Calculated properties

Al1 Ga2 La1 S6 in P4/mmm by GGA-PBE -> electronic DOS in a window of about ±0.2 eV centered on the Fermi energy 0.638 states/eV per atom
Co3 Ni2 Ru1 in P3m1, on the lattice of RuRh2Co3 by GGA-PBE -> electronic DOS in a window of about ±0.2 eV centered on the Fermi energy 1.272 states/eV per atom, spin polarisation in the vicinity of the Fermi level -44.23 %, maximum spin magnetic moment on a single atom 1.800 μ_B
Hf1 N3 Nb1 Zr1 in P3m1 by PBE+D3(BJ) -> electronic DOS in a window of about ±0.2 eV centered on the Fermi energy 0.358 states/eV per atom
Au1 In1 Sn1 in P3m1 by r²SCAN -> electronic DOS in a window of about ±0.2 eV centered on the Fermi energy 0.421 states/eV per atom, mean Fermi speed 11.18 10⁵ m/s
Se2 Ta1, freestanding sheet, +2% uniaxial strain in its plane, at right angles to a shortest lattice vector, other dimensions held by PW91 -> electronic DOS in a window of about ±0.2 eV centered on the Fermi energy 0.800 states/eV per atom
In1 Sb1 in C2/m by SCAN -> electronic DOS in a window of about ±0.2 eV centered on the Fermi energy 0.487 states/eV per atom
Sb2 Zn3 in Pn-3m by optB88-vdW (remark: doubtful) -> electronic DOS in a window of about ±0.2 eV centered on the Fermi energy 0.216 states/eV per atom
Mo2RhCoAl4 in R-3m, at 12 GPa by LAK -> electronic DOS in a window of about ±0.2 eV centered on the Fermi energy 0.703 states/eV per atom, spin polarisation in the vicinity of the Fermi level -74.48 %, maximum spin magnetic moment on a single atom 1.682 μ_B
Ge1 Sb2 Te4 in R-3m, +2% uniaxial strain along [1-100] by LDA (remark: doubtful) -> electronic DOS in a window of about ±0.2 eV centered on the Fermi energy 0.346 states/eV per atom
C2 Cr1 Ti1 in R-3m, +0.8% biaxial strain in the (11-20) plane by GGA-PBEsol -> electronic DOS in a window of about ±0.2 eV centered on the Fermi energy 0.478 states/eV per atom, mean Fermi speed 2.840 10⁵ m/s, strain energy 2.120 meV per atom, mean biaxial stress (tension positive) 5.051 GPa
Si4 Ti1 V1 in Amm2, on the lattice of TiNbSi4 by GGA-PBEsol -> electronic DOS in a window of about ±0.2 eV centered on the Fermi energy 0.589 states/eV per atom
ordered W0.5Mo0.5 in R-3m, on the lattice of NbMo by TPSS -> electronic DOS in a window of about ±0.2 eV centered on the Fermi energy 0.752 states/eV per atom
Ir1 Si1 in F-43m, at 12 GPa by GGA-PBE -> electronic DOS in a window of about ±0.2 eV centered on the Fermi energy 0.349 states/eV per atom, mean Fermi speed 8.827 10⁵ m/s
ZrAgGe in I4/mmm, -0.5% uniaxial strain along [110] by GGA-PBEsol -> electronic DOS in a window of about ±0.2 eV centered on the Fermi energy 0.284 states/eV per atom, strain energy 0.431 meV per atom, uniaxial stress (tension positive) -1.395 GPa
WP in P-6m2 by revPBE -> electronic DOS in a window of about ±0.2 eV centered on the Fermi energy 0.397 states/eV per atom, mean Fermi speed 6.603 10⁵ m/s
NdB6 in Pm-3m by GGA-PBEsol -> electronic DOS in a window of about ±0.2 eV centered on the Fermi energy 2.003 states/eV per atom, spin polarisation in the vicinity of the Fermi level 96.31 %, Voigt–Reuss–Hill shear modulus 114.1 GPa, E_Hill 279.3 GPa, elastic stiffness c11 477.1 GPa, elastic stiffness c12 14.15 GPa [expt.: C11 469 GPa (single crystal, 200 K, ultrasonic), C12 73 GPa (single crystal, 200 K, ultrasonic)]